Calculated properties

TaMnNi5Rh (space group Pmmm), -1.6% uniaxial strain along [010] by DFT (LDA) => density of states within about 0.2 eV of the Fermi energy 0.823 states/eV per atom, spin polarization near the Fermi level 12.86 %, largest on-site spin moment 3.180 μ_B
GaNbO4 (space group C2/m), +1.5% uniaxial strain along [100] by DFT (PBEsol) => electron effective mass m* 1.82 m_e